First-principles data

rVV10 predicts that Bi on the Se site (BiSe) (site 3 of 5) in Mo3NbS3Se5 [Cm] (substituted fraction x = 1/10) has a DOS near E_F (about ±0.4 eV) of 0.482 states/eV per atom.
r2SCAN meta-GGA gives In on the Si site (InSi) in Ni2HfSi2 [I4/mmm] (substituted fraction x = 1/10) a DOS near E_F (about ±0.4 eV) of 0.549 states/eV per atom.
r²SCAN+rVV10 gives Zn on the Cu site (ZnCu) in Cu6YO8Cl [Fm-3m] (substituted fraction x = 1/12) a DOS near E_F (about ±0.4 eV) of 0.401 states/eV per atom.
BEEF-vdW predicts that NiCo2Fe [P4/mmm] has a DOS near E_F (about ±0.4 eV) of 0.927 states/eV per atom, a spin polarization P close to the Fermi level of -52.00 % and a largest local magnetic moment (spin contribution) of 2.624 Bohr magnetons.
r²SCAN+SOC predicts that a neutral vacancy on the Th sublattice (VTh) in AlPtTh [P31m] (supercell size: 54 atoms) has a DOS near E_F (about ±0.4 eV) of 0.481 states/eV per atom.
HSE12 gives Pt on the Ru site (PtRu) in filled skutterudite Ru4LaAs12 [Im-3] (substituted fraction x = 1/8) a DOS near E_F (about ±0.4 eV) of 0.046 states/eV per atom.
mBEEF gives Ta on the Ti site (Ta_Ti) (site 3 of 3) in Al2VTi3C2 [P-3m1] (16.7% Ta substitution) a DOS near E_F (about ±0.4 eV) of 0.403 states/eV per atom.
GGA-PBEsol predicts that a neutral H interstitial (H_i) in AgPt4Ca [F-43m] (supercell size: 24 atoms) has a DOS near E_F (about ±0.4 eV) of 0.536 states/eV per atom.